Computed values

Within r²SCAN, Al₂₆Ti₆O₄₃ (R3̄) is found to have a misfit strain ε on the SrTiO₃(111) substrate (optimal simple match with symmetry preserved) of 0.0 %.

CdInSn₂O₆ (R3) was studied in r²SCAN, where its misfit strain ε on the SrTiO₃(111) substrate (optimal simple match with symmetry preserved) equals 0.4 %.

Sr3Mo4O12 (Im-3m) was studied in r²SCAN, where its misfit strain ε on the SrTiO₃(111) substrate (optimal simple match with symmetry preserved) equals 0.6 %.

Within r²SCAN, La₃Ti₄O₁₂ (R32) is found to have a misfit strain ε on the SrTiO₃(111) substrate (optimal simple match with symmetry preserved) of 0.2 %.